Calculated properties

hydroxylated α-cristobalite SiO2(101) (single silanols, 4.9 OH/nm²), band of the Hf-N stretch of N bonded to two C and Hf (mixed with the torsion of CH3 bonded to C; one mode per cell) at the reacting site after the step O-H* + Hf(NEt2)4 → O-Hf(NEt2)3* + HNEt2, cell area 1.6 nm²
functional: rev-vdW-DF2
remark: such values missed their lab check in r2SCAN+rVV10; the product may have lower forms; less sure, as it couples to atoms that were held
harmonic vibrational frequency: 306 1/cm